Q: What does DFT-r2SCAN give for the neutral point defect Va_O in V5Zn6Li6SbO24 (P1) (O-rich regime)?
A: The E_f is 2.18 eV.

Task: estimate the DFT-r2SCAN result for Al2YBO6 (P21/c).
Answer: formation energy per atom -3.27 eV per atom

Task: estimate the r²SCAN+D4 result for the h-BN(0001) surface.
Answer: surface energy 0.17 J m-2

Q: What does DFT-r2SCAN give for IrCu2Zn (R3m)?
A: The formation energy per atom is -0.02 eV per atom.

Q: What does DFT-r2SCAN give for CrMg2N3 (P-1)?
A: The mean atomic volume is 9.6 A^3/atom.

Task: estimate the DFT-HSE06 result for Ti3Sc2O9 (R-3c).
Answer: calculated electronic band gap 2.53 eV

Q: What does DFT-r2SCAN give for the TaTi2InZn2O10(102) surface (Pbcm)?
A: The IP is 6.72 eV.

Q: What does r²SCAN+U give for Fe4Sr6O13 (Cmmm)?
A: The net magnetic moment μ is 0.00 μB/atom.

Q: What does DFT-r2SCAN give for Bi2Al2Ru6Ti6K (Pmm2)?
A: The net magnetic moment μ is 0.00 μB/atom.

Q: What does DFT-r2SCAN give for ScKOF2 (P4/mmm)?
A: The density is 3.25 g/cc, the decomposition energy (negative if stable) is 111 meV atom⁻¹ and the cohesive energy Ec is 5.45 eV per atom.

Task: estimate the DFT-r2SCAN result for LiKGe4Si2P6 (Pm).
Answer: formation energy per atom -0.29 eV per atom

Q: What does DFT-r2SCAN give for Al2Os2FeTi (P-3m1)?
A: The mean atomic volume is 13.6 A^3/atom.